First-principles data

formula  system  functional  remark  result
sublimation 1/2 In2(C5H10N)2(Me)4(s) → InC7H16N(g) (C5H10N has SMILES [NH-]C1CCCC1)  molecular crystal, space group P21, hypothetical packing copied from the Al analogue  PBE0-D4//rev-vdW-DF2  the same calculation in rev-vdW-DF2 missed its lab check on differences between like compounds; the real compound may be bridged, and far less volatile  energy of sublimation in the static-lattice approximation 165.9 kJ/mol; Δ$_{sub}$H at 298 K 159.4 kJ/mol
solid Sc(C13H28N3)3 (C13H28N3 has SMILES CC(C)N=C([N-]C(C)C)N(C(C)C)C(C)C)  molecular crystal, sp. gr. P21/c, Z(primitive) = 4, assumed isotypic with the Ce analogue  r2SCAN-D4//rev-vdW-DF2  the same calculation in rev-vdW-DF2 missed its lab check on differences between like compounds  energy of sublimation in the static-lattice approximation 150.1 kJ/mol; ΔH$_{subl}$ at 298 K (est., static energy less 2RT) 145.2 kJ/mol; van der Waals (D4) contribution to the static-lattice sublimation energy 118.8 kJ/mol
solid Sm(C5H4SiMe3)3 (C5H4SiMe3 has SMILES C[Si](C)(C)c1cc[cH-]c1)  molecular crystal, space group Pbca, 8 formula units per primitive cell  r2SCAN-D4//rev-vdW-DF2  the same calculation in rev-vdW-DF2 missed its lab check on differences between like compounds  energy of sublimation in the static-lattice approximation 130.3 kJ/mol; ΔH$_{subl}$ at 298 K (est., static energy less 2RT) 125.3 kJ/mol; van der Waals (D4) contribution to the static-lattice sublimation energy 96.7 kJ/mol
sublimation 1/2 Al2(C7H16NO)2(tBu)4(s) → AlC15H34NO(g) (C7H16NO has SMILES CC(C)(C)NCCC[O-])  hypothetical molecular crystal isostructural with the Ga analogue, space group C2/c, 4 f.u. per primitive cell, ordered approximation to a disordered crystal  PBE0-D4//rev-vdW-DF2  the same calculation in rev-vdW-DF2 missed its lab check on differences between like compounds  energy of sublimation in the static-lattice approximation 110.1 kJ/mol; ΔH$_{subl}$ at 298 K (est., static energy less 2RT) 105.1 kJ/mol
solid Ru(C15H19)2 (C15H19 has SMILES CC(C)c1c[c-](C(C)C)c2ccccc12)  molecular crystal, space group P21/c, 4 formula units per primitive cell, hypothetical packing copied from the Fe analogue  rev-vdW-DF2  this method missed its lab check on differences between like compounds; this functional's sublimation energies depend on the pseudopotentials  energy of sublimation in the static-lattice approximation 147.7 kJ/mol; ΔH$_{subl}$ at 298 K (est., static energy less 2RT) 142.8 kJ/mol; energy required to separate the crystal into isolated molecules frozen at their crystal geometry 155.2 kJ/mol; monomer relaxation energy E(optimized) − E(crystal geometry) -7.5 kJ/mol
sublimation Zn2(C9H20N3)2(hmds)2(s) → Zn2(C9H20N3)2(hmds)2(g) (C9H20N3 has SMILES CCN(CC)C(=[N-])N(CC)CC)  molecular crystal, SG P$\bar{1}$, 2 f.u./primitive cell  PBE0-D4//rev-vdW-DF2  the same calculation in rev-vdW-DF2 missed its lab check on differences between like compounds  energy of sublimation in the static-lattice approximation 148.3 kJ/mol; ΔH$_{subl}$ at 298 K (est., static energy less 2RT) 143.3 kJ/mol; van der Waals (D4) contribution to the static-lattice sublimation energy 180.5 kJ/mol
solid Ta(C2H6NO)(NMe2)4 (C2H6NO has SMILES CN(C)[O-])  molecular crystal, space group Pca21, 8 formula units per primitive cell  r2SCAN+rVV10//rev-vdW-DF2  the same calculation in rev-vdW-DF2 missed its lab check on differences between like compounds  energy of sublimation in the static-lattice approximation 108.4 kJ/mol; ΔH$_{subl}$ at 298 K (est., static energy less 2RT) 103.4 kJ/mol
sublimation In2(C4H11OSi)2(CH2SiMe3)4(s) → In2(C4H11OSi)2(CH2SiMe3)4(g) (C4H11OSi has SMILES C[Si](C)(C)C[O-], CH2SiMe3 has SMILES C[Si](C)(C)[CH2-])  molecular crystal, sp. gr. P$\bar{1}$, Z(primitive) = 2, assumed isotypic with the Ga analogue  r2SCAN-D4//rev-vdW-DF2  the same calculation in rev-vdW-DF2 missed its lab check on differences between like compounds  energy of sublimation in the static-lattice approximation 143.6 kJ/mol; Δ$_{sub}$H at 298 K 140.0 kJ/mol; van der Waals (D4) contribution to the static-lattice sublimation energy 118.0 kJ/mol